DFT results

crystal  symmetry  theory  result
ordered Hf₀.₅Ti₀.₅IrSb  #6  r2SCAN  Pugh's ratio B/G 2.28; longitudinal sound velocity vL 4.78 km s⁻¹; transverse speed of sound 2.51 km s⁻¹; vm 2.81 km s⁻¹; Debye temperature TD 308 K; κ_min 0.74 W m-1 K-1
RbLiMnI₄  #82  r2SCAN+U+rVV10  electric field gradient Vzz at Rb 0.73 ×10²¹ V/m²; ηQ(Rb) 0.00; magnitude of the Rb quadrupole coupling constant 2.35 MHz; highest Rb NQR frequency 1.18 MHz; electric field gradient Vzz at Li 0.024 ×10²¹ V/m²; ηQ(Li) 0.00